Calculated properties

DFT-HSE06 predicts that an O vacancy in amorphous In-Ga-Zn oxide (In:Ga:Zn = 2:1:3) (Fermi level at the conduction band minimum, against ½O2) (remark: a learned potential made the glass; not checked against measurements) has a standard deviation over sites of the formation energy (charge +2) of 0.66 eV.